{"formula": "NiInGe", "sg": "Cmce", "xc": "r²SCAN", "ρ [g/cc]": 8.03, "E_hull (compound itself excluded from the hull) [meV atom⁻¹]": 69, "cohesive energy per atom [eV per atom]": 3.76, "N(E_F) [per eV per atom]": 0.32}
{"formula": "InB", "sg": "P-3m1", "xc": "r²SCAN", "ρ [g/cc]": 5.81, "cohesive energy per atom [eV per atom]": 4.22, "N(E_F) [per eV per atom]": 0.23}